Calculated properties

AgAlGeO<sub>4</sub> (space group I-4) by r2SCAN → elastic constant (C11) 115 GPa, elastic constant (C12) 56.8 GPa, elastic constant (C13) 67.0 GPa, elastic constant (C33) 94.8 GPa, elastic constant (C44) 29.7 GPa, elastic constant (C66) 30.3 GPa
MgMoN2 (space group P63/mmc) by r2SCAN → mean phonon frequency (Mg) 346 cm-1, mean phonon frequency (Mo) 299 cm-1, mean phonon frequency (N) 589 cm-1